Simulation summary

Crystal & Space group & Functional & Remark & Result \\
\hline
AlB2-type yttrium diboride & - & DFT (PBEsol) & - & D(E) averaged from about 0.2 eV below to about 0.2 eV above EF 0.330 states/eV per atom; mean carrier speed at the Fermi energy 6.004 10⁵ m/s; isotropic shear modulus μ (Hill approximation) 161.0 GPa; Young's modulus (Voigt–Reuss–Hill average) 368.6 GPa; c11 381.9 GPa; c12 47.84 GPa \\
Rh-Cu-Al compound RhCuAl₄ & I422 & RPBE & doubtful & D(E) averaged from about 0.2 eV below to about 0.2 eV above EF 0.368 states/eV per atom \\